Calculated properties

We ran r²SCAN on AlGaCu2Se4 [No. 82] and found that its electron effective mass m* is 0.14 m0.

We ran r2SCAN+rVV10 on C6H18Cl2N6Pt [P21/c] and found that its electron effective mass m* is 14.00 m0.

When CdLaRbO3 [No. 11] is calculated with r²SCAN, the electron effective mass m* is 0.65 m0.

We ran r2SCAN+U on Cr2P3TeO12 [No. 9] and found that its electron effective mass m* is 7.20 m0.